{"compound": "MnIr5Ga4", "space_group": "P4/mmm", "method": "DFT-r2SCAN", "incompressibility [GPa]": 239}